We ran PBEsol on RbLiWO$_4$(100) in I-4 (thickness t = 14.4 Å) and found that its surface energy σ is 0.3 J m⁻².

When a substitutional Sr impurity at the La site (Sr$_{La}$) in LaTi$_2$O$_6$ in I-42m (1 of 4 replaced) is calculated with LDA, the electronic DOS in a window of about ±0.4 eV centered on the Fermi energy is 0.495 states/eV per atom.

We ran evGW0@r2SCAN on Cd$_2$HgZnSe$_4$ in Amm2 and found that its calculated width of the largest electronic gap close to E$_F$ is 0.788 eV and its calculated occupied-unoccupied gap is 0.788 eV.

We ran r2SCAN+D3(BJ) on Cs$_2$CdGeTe$_4$(100) in I-42m (thickness t = 4.5 Å) and found that its surface energy σ is 0.3 J m⁻².

When ZrTa$_2$Nb$_3$(110) in P4/mmm (thickness t = 9.3 Å) is calculated with TM, the electronic DOS in a window of about ±0.2 eV centered on the Fermi energy is 1.408 states/eV per atom.

When ScPtGa in P31m is calculated with r2SCAN+D3(BJ)-ATM+SOC, the electronic DOS in a window of about ±0.4 eV centered on the Fermi energy is 0.525 states/eV per atom.

When Pd$_5$Au$_2$Sb(100) in I4/mmm (thickness t = 4.1 Å) is calculated with PBEsol, the work function φ is 5.1 eV.

When neutral antisite P on the S sublattice (P$_{S}$) in a sheet of YZnPS (pure-element reservoirs, 32-atom supercell) is calculated with r2SCAN+D3(BJ), the formation enthalpy is 3.6 eV.

When ZnPbSi in F-43m is calculated with PBEsol, the energy of mixing ΔE$_{mix}$ (reference states: Zn$_2$Si and Pb$_2$Si, both in space group Fm-3m) is 162.6 meV/atom.

When neutral antisite Ta on the Mo sublattice (Ta$_{Mo}$) in Ta$_4$MoCr in P4/mmm (cell size N$_{atoms}$ = 24) is calculated with HSE12s, the electronic DOS in a window of about ±0.4 eV centered on the Fermi energy is 0.887 states/eV per atom.

We ran HISS+SOC on V$_2$WRh(110) in P4/mmm (thickness t = 4.3 Å) (remark: doubtful: it includes the strain energy of another functional's geometry) and found that its surface energy σ is 2.6 J m⁻².

When a substitutional Cr impurity at the Ta site (Cr$_{Ta}$) in M-type gadolinium tantalate (1 of 4 replaced) is calculated with PBEsol, the lattice constant a is 7.014 Å, the b is 11.06 Å, the lattice constant c is 5.022 Å, the doped-site bond distance d$_{avg}$, averaged over the 4 nearest neighbours is 1.735 Å and the ΔV$_{atom}$/V$_{atom}$ is -0.864 %.

When Bi2 S1 Se1 Te1 in C2/m is calculated with HSE06+D3, the energy of mixing ΔE$_{mix}$ (reference states: Bi$_2$Te$_2$S and Bi$_2$Se$_2$S, both in space group C2/m) is 2.432 meV/atom.

When Pd3Au3Ga2 in P-62m is calculated with PBEsol, the electronic DOS in a window of about ±0.4 eV centered on the Fermi energy is 0.368 states/eV per atom.

When InGa$_6$As$_6$Sb in Cm is calculated with r2SCAN-L, the calculated occupied-unoccupied gap is 0.000 eV.

We ran PBEsol on MnFePd$_2$Ni$_4$ in Pm and found that its electronic DOS in a window of about ±0.4 eV centered on the Fermi energy is 0.823 states/eV per atom, its near-E$_F$ spin polarization is -24.07 % and its largest atomic spin magnetic moment is 3.560 Bohr magnetons.